[RPBE-D3//r²SCAN+rVV10] EtCpH adsorbed on α-cristobalite SiO2(101) with 4.9 single silanols per nm², coverage 0.61 per nm², intact (remark: the same calculation in r2SCAN+rVV10 missed its lab check): electronic adsorption energy ΔE_ads, exothermic negative = -0.69 eV
[ωB97M-V//r²SCAN+rVV10] SiH4 adsorbed on Si(111), with one F on each top Si atom, coverage 0.87 per nm², intact (remark: not checked against measurements; an idealized termination): electronic adsorption energy ΔE_ads, exothermic negative = -0.15 eV